Simulation summary

formula	symmetry	case	functional	remark	result
VIr8	I4/mmm	-	HSE06 hybrid DFT	-	density of states within about 0.2 eV of the Fermi level 0.670 states/eV per atom
potassium plumbite	P-1	F_O center (site 1 of 4), 1 in 16	HSE06 hybrid DFT	doubtful: a label or description may not fit the structure that was computed	mean distance from the doped site to its nearest neighbour 2.503 Å